DFT results

crystal & space group & system & functional & remark & result \\
\hline
bare MgO(100) & - & band of the C-H stretch of CH3 bonded to N (the 3rd highest in wavenumber of 3 such; 2 modes per cell) at the reacting site after the step SiMe3(NMe2) → SiMe3* + NMe2*, 1.4 nm² cell & HSE06-D3(BJ) & such values missed their lab check in r2SCAN+rVV10; the product may have lower forms & ω_harm (intensity-weighted mean) 2759 cm⁻¹ \\
second transition state in the aqueous cleavage of the Si-O bond of Si(CH3)2(OH)-OSi(OH)3 (a cluster model of a low-k organosilicate) by water (helped by NH3) & - & 3 further explicit waters, etchant at 1 mol/L, associative path; at this point: Si-O breaks & ωB97M-V/SMD//B3LYP-D4 & - & Si-O Wiberg bond order (bond to the leaving group) 0.22; partial charge on the central Si from IAO population analysis 1.67 e; q_IAO(leaving O) -1.06 e \\
HfSSe(Se-Hf-S)/GaSe in AbbA CaB stacking, HfSSe on top and its atoms listed from the bottom & - & stacking order: bottom → top, anions: uppercase, in-plane lattices: strained to match & optB86b-vdW & not checked against measurements & valence band edge referenced to the upper vacuum level -5.828 eV; conduction-band minimum (CBM) measured from the upper-surface vacuum level -5.101 eV \\
Nb & - & diffusion of the Pd_Nb-Vac_Nb complex, path: the lowest for long-range travel & r²SCAN & an unconfirmed saddle; the same calculation in PBEsol missed its lab check & migration volume ΔVm = ∂Em/∂P 0.9 Å³; biaxial strain sensitivity of the activation energy for migration, (110) plane, tension positive, signed minimum over orientations -81 meV/%; rate of change of the diffusion barrier with equibiaxial tensile strain in the (110) plane, highest value over orientations 72 meV/%; dE_m/dε (uniaxial stress ∥ [100], tensile ε > 0) -3 meV/% \\
gas-phase reaction of (η5-C5H5)In with HBr to form InBr and C5H6 & - & - & PBE0-D3(BJ)//ωB97X-D3(BJ) & - & ΔH of reaction at 298 K -44.0 kJ mol⁻¹ \\
a 2-atom Mg cluster on Si(100)-(2×1), with one H on each dimer atom & - & lowest heaped or upright form & r2SCAN+rVV10 & - & shortest Mg-Mg distance in the cluster 3.10 Å; shortest interatomic distance to H in the surface 2.90 Å; cluster charge by Bader (QTAIM) partitioning 0.80 e; cluster net spin magnetic moment from Hirshfeld analysis 0.0 Bohr magnetons; E_adh, frozen free-cluster reference (positive = bound) 0.67 eV \\
amorphous In-Ga oxide (In:Ga = 1:5) & - & In atom (bonded to 5 O; 3.88 Å from the defect) at an O vacancy holding two H (charge 0; as two H on metals; the missing O was bonded to 3 Ga; nearest metals Ga at 2.0 Å, Ga at 2.1 Å, Ga at 2.5 Å, Ga at 3.4 Å and In at 3.5 Å) & r²SCAN & not checked against measurements; a learned potential made the glass; with the core hole its sign may differ & In 1s XPS binding energy shift (initial-state approximation) referenced to the mean of all In sites in the defect-free film 0.02 eV; In 1s binding energy shift in the initial-state approximation, relative to the same atom without the defect -0.15 eV \\
tetragonal SrTiO3 & - & Ti-site Ni (NiTi), charge -1, spin 1/2, about C1 symmetry, nucleus: Ni with 6 O at 1.90 to 2.06 Å, part of the defect and with the most spin & PBEsol on HSE06 geometries & not checked against measurements; some of the distortion may be the host's own & CQ(⁶¹Ni) -38.0 MHz \\
wurtzite AlN & P63mc & Mg on Al's site next to a vacancy of Al, charge -1, spin 3/2, about Cs symmetry, nucleus: Al with 4 N at 1.83 to 1.90 Å, 1.83 Å from the atom with the most spin, mean of 2 alike & PBEsol on HSE06 geometries & - & aluminum-27 nuclear quadrupole coupling eQV_zz/h -4.57 MHz; Voronoi spin population of the atom 0.006 electrons \\
Y-doped tetragonal (P42/nmc) HfO2 with Y on 6.25% of cation sites and compensating vacancies on 1.56% of O sites & - & polar-phase (001) in-plane lattice, ε∥ = +2%, this phase in its lowest-energy epitaxial orientation, single quasirandom Hf30Y2O63 supercell & DFT-LDA & not checked against measurements; the tetragonal cell is distorted, and is tetragonal only on average & calculated electronic band gap (counting any defect levels) 4.25 eV \\
bulk crystalline FeCl2 & C2/m & etch reaction FeCl2(s) + 2 CH4(g) → Fe(CH3)2(g) + 2 HCl(g) & rev-vdW-DF2//r2SCAN+rVV10 & only r2SCAN+rVV10 has a lab check's verdict & overall energy of reaction per atom etched 5.96 eV \\
a-TiSi2O6 & - & one NO molecule, at one cell's bottleneck, in a ring of 3 Ti, 3 Si and 6 O atoms, centred 2.16 Å from the nearest atom of the undisturbed glass, closest contact N to O 2.32 Å & r2SCAN+rVV10 & not checked against measurements; a learned potential made the glass; the search can miss sites where the gas takes an electron or reacts & permeation barrier (highest point on the lowest-barrier path through the glass, relative to the free gas) 0.67 eV; diffusion barrier (highest point on the lowest-barrier path through the glass, relative to the lowest-energy site) 1.06 eV; change in the permeation barrier due to zero-point motion 0.06 eV \\